Within DFT (r2SCAN), Hf5MoSi4 (P4/m) is found to have an elastic tensor component C16 of -3.0 GPa.

Hf6RuIn2 (P-62m) was studied in DFT (r2SCAN), where its 450 nm reflectance equals 47 %, its 550 nm reflectance equals 47 %, its 633 nm reflectance equals 47 % and its 650 nm reflectance equals 49 %.